{"formula": "(11-23)-oriented rhombohedral Ta2NiAl3 surface", "sg": "R-3m", "case": "spin polarisation off", "xc": "r2SCAN meta-GGA", "γ_surf [J/m²]": 2.50}
{"formula": "CdIn7Ga2ON9", "sg": "P1", "xc": "Meep, on r2SCAN with the gap of HSE06", "extinction ratio of the wire grid at 193 nm [dB]": 56.6, "193 nm transmittance as a wire-grid polarizer [%]": 28}
{"formula": "Ni2Ir2Pt", "sg": "C2/m", "case": "wavelength: 633, thickness: 10", "xc": "r2SCAN, from the optical spectrum", "intraband plasma energy ħω_p [eV]": 3.11}
{"formula": "RuC", "sg": "F-43m", "case": "no spin", "xc": "r2SCAN+rVV10", "bulk modulus K [GPa]": 282}
{"formula": "Cu14Zn9Si3", "sg": "R3m", "case": "(11-20) surface", "xc": "r2SCAN meta-GGA", "γ_surf [J/m²]": 1.19}
{"formula": "anti-B-sesquioxide-type Mg3N2", "sg": "C2/m", "case": "bands: hse06, direction: fastest, kelvin: 600, field: 100, length: 50", "xc": "ensemble Monte Carlo (on r2SCAN's valleys corrected by HSE06)", "peak drift velocity vp of electrons at 600 K [10⁷ cm/s]": 2.20, "field required for 90% of maximum electron velocity at 600 K [kV/cm]": 220, "field Ep at the maximum of the 600 K electron velocity-field curve [kV/cm]": 290, "drop in electron drift velocity from its peak to its value at twice the peak field at 600 K [%]": 34, "drift velocity of electrons at 600 K in an electric field of 100 kV/cm [10⁷ cm/s]": 1.06, "average carrier energy for electrons at 600 K under a 100 kV/cm applied field [eV]": 0.105}
{"formula": "orthorhombic CsSrAsSe4", "sg": "Pnma", "xc": "r2SCAN+rVV10", "shear modulus μ [GPa]": 7.3, "Young's modulus (Y) [GPa]": 19.3}
{"formula": "monoclinic LuCu6Ta7O22", "sg": "C2", "case": "temperature: 300", "xc": "HSE06 hybrid DFT", "isotopically pure mean κL at 300 K (HSE06, BTE) [W/m-K]": 1.69, "Γ_4ph/Γ_total of heat-carrying modes (300 K, BTE, HSE06) [%]": 13.7, "cutoff MFP giving half of the total lattice thermal conductivity at 300 K by the BTE with the HSE06 hybrid functional [nm]": 15.3}